Be2SnGeAs4 (I-4)
functional: GGA-PBEsol
enthalpy of formation: -0.15 eV per atom